First-principles data

Compound; Space group; Theory; Stiffness matrix element C44 [GPa]; Stiffness matrix element C55 [GPa]; Stiffness matrix element C66 [GPa]; Stiffness matrix element C15 [GPa]; Stiffness matrix element C25 [GPa]; Stiffness matrix element C35 [GPa]
Zr5O2N; C2/c, No. 15; DFT (r2SCAN); 118; 113; 103; 5.3; -4.1; 4.6